| compound | symmetry | case | functional | remark | result | expt. |
|---|---|---|---|---|---|---|
| tetragonal CrRh2Co | No. 139 | - | r²SCAN | - | cell length a 3.892 Å; unit cell dimension c 6.988 Å; mass density 9.938 g/cm3; average nearest-neighbor distance ⟨dNN⟩ 2.615 Å; shortest interatomic distance 2.615 Å | - |
| tetragonal MgCdHg2S4 | No. 121 | - | r²SCAN | - | cell length a 5.864 Å; unit cell dimension c 11.61 Å | - |
| tetragonal MnSn2 | No. 140 | - | GGA-PBEsol | - | cell length a 6.496 Å; unit cell dimension c 5.320 Å; mass density 8.650 g/cm3; average nearest-neighbor distance ⟨dNN⟩ 2.732 Å; mean interatomic distance between tin and its 15 nearest neighbouring atoms 3.177 Å | a = 6.65, c = 5.43 Å (CuAl2 type (C16)) |
| NaInSi2O6 clinopyroxene | - | Al dopant on a Si site (Al(Si)), 1 out of 8 | HSE06 | - | cell length a 10.02 Å; cell length b 9.187 Å; unit cell dimension c 5.448 Å; average distance from the dopant site to its 4 nearest neighbors 1.750 Å; change in average atomic volume 1.710 % | - |
| layered LiCrO2 | R-3m | P substituting for O, 1 in 14 | r²SCAN | not the ground state | cell length a 2.965 Å; unit cell dimension c 14.62 Å; average distance from the dopant site to its 6 nearest neighbors 2.302 Å; change in average atomic volume 5.626 % | - |
| trigonal Ti2W | No. 164 | Nb dopant on a Ti site (Nb(Ti)), 1 out of 36 | r²SCAN | - | cell length a 4.491 Å; unit cell dimension c 2.803 Å; average distance from the dopant site to its 14 nearest neighbors 2.957 Å; change in average atomic volume 0.160 % | - |
| cubic NaBaHfNbO6 | No. 216 | - | r²SCAN | - | cell length a 8.129 Å | - |
| AuIn2 | Fm-3m | Ti substituting for In, 1 in 16 | r²SCAN | - | cell length a 6.531 Å; average distance from the dopant site to its 4 nearest neighbors 2.721 Å; change in average atomic volume -1.554 % | - |
| tetragonal MnPd6Sb | No. 123 | - | r²SCAN | - | cell length a 3.981 Å; unit cell dimension c 7.864 Å; mass density 10.86 g/cm3; average nearest-neighbor distance ⟨dNN⟩ 2.782 Å; mean interatomic distance between antimony and its 12 nearest neighbouring atoms 2.821 Å | - |
| Mo4As3P | Pm | Ni substituting for As (site 1 of 3), 1 in 12 | r²SCAN | - | cell length a 5.922 Å; cell length b 3.336 Å; unit cell dimension c 6.361 Å; average distance from the dopant site to its 8 nearest neighbors 2.590 Å; change in average atomic volume -0.817 % | - |
| Zr5SnSb2 | C2/c | Zn substituting for Sn, 1 in 4 | r²SCAN | - | cell length a 12.53 Å; cell length b 11.20 Å; unit cell dimension c 5.626 Å; average distance from the dopant site to its 10 nearest neighbors 2.891 Å; change in average atomic volume -1.192 % | - |
| Mn3Ni | I4/mmm | - | GGA-PBEsol | doubtful | cell length a 3.500 Å; unit cell dimension c 6.883 Å; mass density 8.805 g/cm3; average nearest-neighbor distance ⟨dNN⟩ 2.454 Å; shortest interatomic distance 2.454 Å | - |